r²SCAN predicts that AgPN₂ (I-42d) has an electron density of states mass of 0.48 m_e, an effective density of conduction states at 300 K of 8.3e+18 per cm³, a distance to the next conduction band of 1.25 eV, a hole mass of 1.6 m_e, a hole density of states mass of 3.9 m_e and an effective density of valence states at 300 K of 1.9e+20 per cm³.
r²SCAN+rVV10 predicts that Sr₂ScO₃Br (P4/nmm) has a gap slope with pressure of 62.3 meV/GPa, a calculated gap slope with log volume of -3.47 eV, a calculated least direct gap slope with log volume of -2.87 eV and a hydrostatic bulk modulus of 55.8 GPa.